Compound, Symmetry, System, Functional, Result
NaScS₂, "P3̄m1, no. 164", -, r²SCAN, hole mass (harmonic mean over directions) 0.508 m_e
Pb2Hg2Zn3Te7, R3m, on the lattice of Cd2Hg2Zn3Te7, HSE, calculated smallest direct gap 1.292 eV